{"formula": "orthorhombic SnCaSr (010)", "sg": "Pnma", "case": "7.7 Å thick layer", "xc": "MACE-MPA-0 (machine-learned potential)", "surface energy σ [J m-2]": 0.62}
{"formula": "orthorhombic VTiSi4 (110)", "sg": "F222", "case": "6.0 Å thick layer", "xc": "PET-OMAD-S (machine-learned potential)", "surface energy σ [J m-2]": 2.61}
{"formula": "tetragonal Al2NiCo (110)", "sg": "P4/mmm", "case": "8.2 Å thick layer", "xc": "GGA-PBE", "surface energy σ [J m-2]": 1.76}
{"formula": "orthorhombic TiSi (010)", "sg": "Cmmm", "case": "6.2 Å thick layer", "xc": "GGA-PBEsol", "surface energy σ [J m-2]": 1.34}
{"formula": "GaAlAs2", "sg": "P3m1", "case": "(11-20) surface, 6.0 Å film", "xc": "WC", "remark": "doubtful: it includes the strain energy of another functional's geometry", "surface energy σ [J m-2]": 0.74}
{"formula": "hexagonal Pb3Mg (11-20)", "sg": "P-6m2", "case": "5.3 Å thick layer", "xc": "PET-OMAD-S (machine-learned potential)", "surface energy σ [J m-2]": 0.39}
{"formula": "Ga2Al3Sb5", "sg": "C2", "case": "(100) surface, 19.4 Å film", "xc": "r²SCAN+rVV10", "remark": "doubtful: it includes the strain energy of another functional's geometry", "surface energy σ [J m-2]": 1.09}
{"formula": "alpha-Ti", "sg": "P63/mmc", "case": "(0001) surface, 18.6 Å film", "expt.": "Ti (P63/mmc): mean surface energy 1.7 J/m²", "xc": "r2SCAN meta-GGA", "remark": "doubtful: it includes the strain energy of another functional's geometry", "surface energy σ [J m-2]": 2.21}
{"formula": "monoclinic Ga2O3 (100)", "case": "6.1 Å thick layer", "xc": "GGA-PBE", "surface energy σ [J m-2]": 0.43}
{"formula": "trigonal Sn2CuAu (10-10)", "sg": "P-3m1", "case": "3.7 Å thick layer", "xc": "SevenNet-0 (machine-learned potential)", "surface energy σ [J m-2]": 0.38}
{"formula": "β-TaNO (001)", "sg": "P2_1/c", "case": "7.7 Å thick layer", "xc": "r2SCAN meta-GGA", "remark": "doubtful: it includes the strain energy of another functional's geometry", "surface energy σ [J m-2]": 1.79}
{"formula": "tetragonal ordered In0.8Al0.2P (100)", "sg": "I-4", "case": "13.9 Å thick layer", "xc": "PET-OMAD-S (machine-learned potential)", "surface energy σ [J m-2]": 0.98}
{"formula": "orthorhombic Co5Ir (010)", "sg": "Cmmm", "case": "10.5 Å thick layer", "xc": "MACE-MPA-0 (machine-learned potential)", "surface energy σ [J m-2]": 2.69}
{"formula": "hexagonal Al7Ni (11-20)", "sg": "P-6m2", "case": "4.2 Å thick layer", "xc": "GGA-PBE", "remark": "doubtful: it includes the strain energy of another functional's geometry", "surface energy σ [J m-2]": 1.11}
{"formula": "rhombohedral PtTe (11-20)", "sg": "R-3m", "case": "4.0 Å thick layer", "xc": "vdW-DF-C09", "remark": "doubtful: it includes the strain energy of another functional's geometry", "surface energy σ [J m-2]": 1.13}
{"formula": "rhombohedral MoWN (11-20)", "sg": "R3m", "case": "4.3 Å thick layer", "xc": "r2SCAN meta-GGA", "remark": "doubtful: it includes the strain energy of another functional's geometry", "surface energy σ [J m-2]": 2.99}